Computed values

Calculations on t-ZrO₂ with DFT (LDA) yield a shear modulus (VRH average) of 85.61 GPa, a polycrystalline Young's modulus (Hill) of 225.7 GPa, a single-crystal elastic constant C11 of 390.1 GPa, a single-crystal elastic constant C12 of 239.7 GPa and a single-crystal elastic constant C13 of 72.60 GPa. Experiment gives ZrO2 (P42/nmc) a Young's modulus of 205 GPa (298 K, partially stabilised with 3 mol% Y2O3). Experiment gives ZrO2 (monoclinic, P21/c) a shear modulus of 97 GPa (polycrystal, extrapolated to zero porosity).
With SevenNet-l3i5 (machine-learned potential), we obtain for Pb2TiTaO6 (P4/mmm) a shear modulus (VRH average) of 72.33 GPa, a polycrystalline Young's modulus (Hill) of 188.0 GPa, a single-crystal elastic constant C11 of 306.7 GPa, a single-crystal elastic constant C12 of 103.6 GPa, a single-crystal elastic constant C13 of 91.07 GPa and a single-crystal elastic constant C33 of 235.9 GPa.
With PET-MAD-S 1.6+D3(BJ) (machine-learned potential), we obtain for Cd2SeTe (P-4m2) a shear modulus (VRH average) of 13.48 GPa, a polycrystalline Young's modulus (Hill) of 36.69 GPa, a total-energy difference E − E_P3m1 of -8.21 meV per atom, a Poisson's ratio from the Hill-averaged bulk and shear moduli of 0.360, a polycrystalline longitudinal sound velocity of 3.293 km s⁻¹ and a speed of sound (shear waves, polycrystal) of 1.538 km s⁻¹.
Calculations on the indium oxide In₂O₃ (R-3) with DFT-PBEsol yield a shear modulus (VRH average) of 59.83 GPa, a polycrystalline Young's modulus (Hill) of 155.7 GPa, a single-crystal elastic constant C11 of 265.7 GPa, a single-crystal elastic constant C12 of 119.6 GPa and a single-crystal elastic constant C13 of 73.51 GPa. In the lab, In2O3 (phase not stated) shows a Young's modulus of 160.03 GPa (film, 298 K, crystallised by plasma bombardment at -800 V bias, on glass, 30 nm indentation depth, nanoindentation).
Calculations on HfSi₃C₄ (P-4m2) with MACE-MPA-0 (machine-learned potential) (remark: doubtful: the cell is unstable against strain in DFT) yield a shear modulus (VRH average) of 39.05 GPa, a polycrystalline Young's modulus (Hill) of 109.1 GPa, a single-crystal elastic constant C11 of 350.9 GPa, a single-crystal elastic constant C12 of 41.58 GPa, a single-crystal elastic constant C13 of 138.6 GPa and a single-crystal elastic constant C33 of 249.2 GPa.
With GFN1-xTB (tight binding), we obtain for Al₃PAs₂ (P3m1) a shear modulus (VRH average) of 31.05 GPa, a polycrystalline Young's modulus (Hill) of 80.90 GPa, a single-crystal elastic constant C11 of 117.8 GPa, a single-crystal elastic constant C12 of 47.86 GPa, a single-crystal elastic constant C13 of 39.34 GPa and a single-crystal elastic constant C33 of 125.9 GPa.
Calculations on ordered GaSb₀.₂₅As₀.₅P₀.₂₅ (P-42m) with PBE+D3 (remark: doubtful) yield a shear modulus (VRH average) of 38.06 GPa, a polycrystalline Young's modulus (Hill) of 94.45 GPa, a single-crystal elastic constant C11 of 96.76 GPa, a single-crystal elastic constant C12 of 40.86 GPa, a single-crystal elastic constant C13 of 43.35 GPa and a single-crystal elastic constant C33 of 97.96 GPa.
Calculations on the strontium gallium niobium oxide Sr₃GaNbO₇ (I4mm) with MACE-MPA-0 (machine-learned potential) yield a shear modulus (VRH average) of 51.43 GPa, a polycrystalline Young's modulus (Hill) of 130.9 GPa, a single-crystal elastic constant C11 of 232.0 GPa, a single-crystal elastic constant C12 of 72.95 GPa, a single-crystal elastic constant C13 of 72.15 GPa and a single-crystal elastic constant C33 of 84.24 GPa.